Calculated properties

monoclinic HfO2 (space group P21/c), F on O's site next to Sn on Hf's site, charge 0, spin 1/2, on the O site with 3 Hf at a mean 2.08 Å, about C1 symmetry, nucleus: Hf with 7 O at 2.01 to 2.29 Å, 3.84 Å from the atom with the most spin
functional: r²SCAN on HSE06 geometries
remark: this charge is never the stable one
net unpaired spin inside the atomic Voronoi polyhedron: 0.006 electrons

a-InZnO (In:Zn = 1:2), O atom (of a hydroxyl; neighbours Zn at 2.05 Å (which has 4 O), Zn at 2.23 Å (4 O), In at 2.29 Å (6 O), Zn at 2.44 Å (5 O); H at 0.972 Å; 0.97 Å from the defect) at interstitial H (charge +1; as a hydroxyl; nearest metals Zn at 2.4 Å, Zn at 2.6 Å, Zn at 2.6 Å, In at 2.7 Å and Zn at 2.8 Å), convolved with a 1 eV broadening function, energies calibrated on the observed peak of ZnO
functional: LAK with a full core hole on r²SCAN geometries
remark: such values missed their lab check; a learned potential made the glass
O K-edge onset energy (σ = 0.25 Mb): 533.51 eV
intensity-weighted mean energy of the O K-edge absorption (528–548 eV): 539.10 eV
O K-edge XANES peak energy (peak 1 of 2): 537.2 eV
position of the 2nd of 2 oxygen K-edge absorption peaks: 543.9 eV